Simulation summary

Within HISS, V_O near the a-ZrO₂/a-SiO₂ interface (4.0 Å into the amorphous ZrO2 from interface 2, at a site bonded to 3 Zr) (remark: one site in one model; the same calculation in HSE06 missed its lab check) is found to have a Fermi level above the amorphous ZrO₂ VBM at which charge states +1 and 0 have equal formation energy of 4.11 eV. Within r2SCAN, defect complex of an oxygen vacancy and an added fluorine atom near the a-ZrO₂/a-Al₂O₃ heterointerface (0.1 Å into the amorphous Al2O3 from interface 1) (remark: one site in one model; one charge is only metastable; the glass itself may hold the carrier; the same calculation in HSE06 missed its lab check) is found to have a Fermi level above the amorphous ZrO₂ VBM at which charge states +2 and +1 have equal formation energy of -0.10 eV.